Simulation summary

Li3Cu2Au4 (C2/m) was studied in PET-OMAD-S (machine-learned potential), where its shear modulus (Hill average) equals 33.98 GPa, its Young's modulus (Hill average) equals 91.33 GPa, its highest zone-centre vibration of the computed cell equals 411.6 cm⁻¹, its Poisson's ratio (Hill average) equals 0.344, its longitudinal speed of sound in a polycrystal equals 3.447 km/s and its transverse speed of sound in a polycrystal equals 1.682 km/s. Within hybrid DFT (HSE06), Al4Sb3P (P-43m) is found to have a shear modulus (Hill average) of 36.40 GPa, a Young's modulus (Hill average) of 91.36 GPa, an energy of mixing from AlP and AlSb in the F-43m structure of 52.76 meV/atom, a Poisson's ratio (Hill average) of 0.255, a Vickers hardness (empirical estimate) of 5.497 GPa and a longitudinal speed of sound in a polycrystal of 5.330 km/s. AlGaMgSe2TeS (P1) was studied in hybrid DFT (HSE06), where its shear modulus (Hill average) equals 19.69 GPa, its Young's modulus (Hill average) equals 52.04 GPa, its energy of mixing from MgGaAlSe2Te2 and MgGaAlSe2S2 in the C2 structure equals 8.753 meV/atom, its Poisson's ratio (Hill average) equals 0.321, its longitudinal speed of sound in a polycrystal equals 4.356 km/s and its transverse speed of sound in a polycrystal equals 2.235 km/s. Within PET-OMat-S (machine-learned potential), CoRh2Cr (I4/mmm) is found to have a shear modulus (Hill average) of 124.4 GPa, a Young's modulus (Hill average) of 278.0 GPa, an elastic constant C11 of 223.3 GPa, an elastic constant C12 of 63.21 GPa, an elastic constant C13 of 66.97 GPa and an elastic constant C33 of 251.4 GPa.